Simulation summary

r²SCAN+rVV10 predicts that a film of Cc Cu$_2$SiS$_3$(010) on Fm$\bar{3}$m Cs$_2$TeCl$_6$(110) has an interface separation energy of 0.300 J/m², a minimum distance across the interface d$_{min}$ of 2.25 angstrom and an interface dipole barrier of 1.29 eV.
dielectric-dependent PBE0 gives the a-P$_{0.6}$Al$_{0.4}$O$_{2.1}$/4H-SiC interface (remark: a learned potential made the glass) a calculated band gap of the dielectric of 9.24 eV.
r²SCAN+rVV10 predicts that a film of I4$_1$/amd Sn(110) on P$\bar{6}$m2 LiPd(10$\bar{1}$0), lattice match 2 has a minimum distance across the interface d$_{min}$ of 2.68 angstrom and a work function of Sn minus that of LiPd of 0.00269 eV.
r²SCAN+rVV10 gives Fm-3m TiC(100) on F-43m ScAuSn(100) a minimum distance across the interface d$_{min}$ of 2.15 angstrom and an interface dipole barrier of 0.378 eV.